[vdW-DF-C09] LaCuS₂ (space group Pnma), (100)-oriented surface, 7.2 Å film: conduction band minimum below the vacuum level = 3.09 eV